Calculated properties

HCOOH(ads) on Ru(10-15) at a preadsorbed DMBD coverage of 1.2 nm⁻², 1.69 nm² cell, dmbd: 2,3-dimethylbutadiene by rev-vdW-DF2 (remark: this method missed its lab check on clean surfaces; an adsorbed state may be short-lived) → adsorption energy (negative if bound) -1.33 eV